Compound; Space group; Functional; E_CBM − E_pin for n-type doping [eV]; p-type dopability limit above the valence band edge [eV]; Larger of the doping-limit offsets EC − E_lim(n) and E_lim(p) − EV [eV]
monoclinic Ca1 Te4 Y2; P2/m; the study of doping limits (r2SCAN+rVV10, against HSE06's band edges); -0.46; 0.38; 0.38